formula, space group, system, theory, remark, isotropic component of the ¹⁷⁷Hf hyperfine tensor [MHz], axial part (A∥ − A_iso)/2 of the ¹⁷⁷Hf hyperfine tensor [MHz]
monoclinic HfO2, P21/c, "W on Hf's site next to a vacancy of O, charge -1, spin 3/2, on the O site with 3 Hf at a mean 2.08 Å, about C1 symmetry, nucleus: Hf with 7 O at 2.05 to 2.25 Å, 3.31 Å from the atom with the most spin", PBEsol on HSE06 geometries, hardly checked against measurements for such a metal; the isotropic part lacks core polarization, 7.15, -0.19